Computed values

With DFT-r2SCAN, we obtain for the NbOI2-type NbOCl2 monolayer (at +4% strain along the halogen-bridged axis with the other axis held, in a form with no polar shift, on the polar form's lattice) (remark: not checked against measurements) a relative energy vs. the polar state of 50.51 meV per 8-atom cell.
Calculations on a NbOClBr monolayer adopting the NbOI2 structure, bridging Cl and Br alternating, metals dimerized across Cl (zero-polarization structure, full cell relaxation) with DFT (LDA) (remark: not checked against measurements) yield a relative energy vs. the polar state of 0.25 meV per 8-atom cell.
With DFT (LDA), we obtain for ML NbOI2 (NbOI2 structure) (ε_biaxial = +4%, nonpolar geometry using the polar state's lattice vectors) (remark: not checked against measurements) a relative energy vs. the polar state of 139.06 meV per 8-atom cell.
With DFT (LDA), we obtain for the NbOI2-type NbOF2 monolayer (in a form with the cell's two metals shifted opposite ways, on the polar form's lattice) (remark: not checked against measurements; rough, as the gap is nearly or fully closed; it has no polar well) a relative energy vs. the polar state of -0.13 meV per 8-atom cell.